Calculated properties

compound, symmetry, system, method, result, experiment
BaFeSi (barium iron silicide), "P2₁/m, No. 11", -, DFT (r2SCAN), E_f -0.24 eV per atom, -
LiNiCr₄S₈ (lithium nickel chromium sulfide), "F4̄3m, No. 216", -, DFT (r2SCAN), largest atom-resolved magnetic moment 2.66 μB; net magnetization 0.43 T, -
monoclinic vanadium trioxide, -, transition: Néel, "r2SCAN+U fit to orders, Monte Carlo", Néel temperature from energy mapping 219 K, Néel temperature 168 K (monoclinic)
Ta2C, Pnnm, no spin, DFT (PBE), bulk modulus B0 262 GPa, -